Calculated properties

Compound; Space group; Case; Method; Remark; Surface energy γ [J/m²]
parakeldyshite (Na2ZrSi2O7); -; (110) slab; DFT-r2SCAN; -; 1.04
Sc4GeN3; P63/mmc; (10-11) surface; DFT-r2SCAN; -; 1.68
MgPd2Ag; No. 139; (114) slab; DFT-r2SCAN; -; 1.24
Mg3Hg12TiS16; I-43m; (211) surface; r²SCAN+rVV10; -; 0.37
MnZr15O32; No. 1; (2-10) slab; DFT-r2SCAN; may be polar; 1.28
gray antimony (Sb); -; (11-20) slab; r²SCAN+D4; perhaps lowered by a distortion; 0.59
LiBC; P63/mmc; (0001) surface; DFT-r2SCAN; -; 1.25
Nb2CuSi2; No. 127; (210) slab; DFT-r2SCAN; -; 1.91
Sc5HfN4; No. 12; (401) slab; DFT-r2SCAN; -; 1.81
SrV2O6; Pnma; (010) surface; DFT-r2SCAN; -; 0.63
Sc3CO2; No. 12; (131) slab; DFT-r2SCAN; -; 1.35
LaAg4In3(SeO4)8; No. 12; (20-1) slab; DFT-r2SCAN; -; 0.29